Within DFT-PBE, YbMg<sub>2</sub>Bi<sub>2</sub> [#164] (+1.2% biaxial strain parallel to (0001)) (remark: without LO-TO splitting) is found to have a top zone-centre optical mode of 214 cm^-1.